DFT results

We ran PBEsol on r2SCAN+rVV10 geometries on a vacuum-separated HfO2 (101) slab containing 6 cation planes and constructed from the tetragonal structure (space group P42/nmc) (indexed to lattice parameters 3.6, 3.6 and 5.2 Å, clean slab, each 45 Å² surface cell containing 1 O vacancy and 1 Mg on second-cation-layer Hf sites) (remark: the same calculation in r2SCAN+rVV10 missed its lab check; the doped film is only metastable; includes the doped film's leaving its phase with the dopants in the middle) and found that its segregation energy from the film's middle (negative if favorable) is 0.411 eV per Mg.